DFT results

Crystal  System  Functional  Remark  ⁷¹Ga quadrupolar coupling constant C_Q [MHz]
amorphous InGaZnO4 quenched at 3 K/ps  Ga atom (bonded to 4 O; 3.76 Å from the defect) at an O vacancy (charge 0; the missing O was bonded to 3 In; nearest metals In at 1.9 Å, In at 2.0 Å, In at 2.1 Å, Zn at 2.9 Å and Ga at 3.4 Å)  HSE06 on r2SCAN geometries  such values missed their lab check; a learned potential made the glass  -19.1